ordered Sr$_{0.5}$Ca$_{0.5}$SnO$_{3}$ (space group Fm$\bar{3}$m), at 7.5 gigapascals
functional: r2SCAN
remark: doubtful
harmonic average of the effective mass of holes over crystal directions: 1.005 m₀

Cd2WMoO8 (space group P2), -1.2% uniaxial strain along [001]
functional: PBE+rVV10L
remark: doubtful
harmonic average of the effective mass of holes over crystal directions: 1.132 m₀

Cs$_{2}$Pt$_{3}$S$_{2}$Se$_{2}$ (space group Fmm2), ε_[100] = +1.5%, uniaxial
functional: LDA
harmonic average of the effective mass of holes over crystal directions: 1.091 m₀

GeSi$_{2}$N$_{4}$ (space group Pm), ε_[001] = -1.6%, uniaxial
functional: PBEsol
harmonic average of the effective mass of holes over crystal directions: 1.099 m₀
E$_{strain}$: 2.355 meV per atom
σ$_{uniaxial}$ (tensile > 0): -4.083 GPa